Calculated properties

Calculations on silicon-site rhodium in 3C-carborundum (3C polytype, charge 0, spin 1/2, about C3v symmetry, nucleus: Si with 4 C at 1.86 to 1.89 Å, 3.12 Å from the atom with the most spin, mean of 3 alike) with DD-PBE0 on HSE06 geometries (remark: the isotropic part lacks core polarization) yield a ²⁹Si Fermi contact term of -11.7 MHz and an A$_{dip}$(²⁹Si) (A∥ = A$_{iso}$ + 2A_dip) of -1.16 MHz.